crystal, system, functional, remark, lattice thermal conductivity at 300 K (1e17 defects/cm³) [W/(m K)], lattice thermal conductivity at 300 K (1e18 defects/cm³) [W/(m K)], lattice thermal conductivity at 300 K (1e19 defects/cm³) [W/(m K)], lattice thermal conductivity at 300 K (1e20 defects/cm³) [W/(m K)], lattice thermal conductivity at 300 K (1e21 defects/cm³) [W/(m K)]
zinc blende GeSi, "substitutional manganese impurity at the germanium site, ordered structure, neutral charge state, 3 unpaired electrons", r2SCAN + T-matrix and Boltzmann transport, "this method missed its lab check; leaves out scattering by the defect's spin or reorientation; rough, as its electronic state depends on the k-points; the real, disordered material conducts heat much less well", 124, 107, 69.8, 28.3, 8.41